1. gaseous Al(N(CH3)2)3, 10 Pa in 100 Pa of N2: unimolecular rate theory on CCSD(T)//PBE0-D3(BJ) (remark: the same calculation in ωB97M-V missed its lab check on main-group rates; the vapour is mostly oligomers, which may decompose faster; faster routes may be missing) log10 of the total one-step unimolecular decomposition rate by way of monomers in s⁻¹ (100 °C) -19.3, log10 of the total one-step unimolecular decomposition rate by way of monomers in s⁻¹ (200 °C) -10.8, log10 of the total one-step unimolecular decomposition rate by way of monomers in s⁻¹ (300 °C) -5.3, log10 of the total one-step unimolecular decomposition rate by way of monomers in s⁻¹ (400 °C) -1.4, temperature at which the total one-step unimolecular decomposition rate by way of monomers reaches 0.01 s⁻¹ 385 °C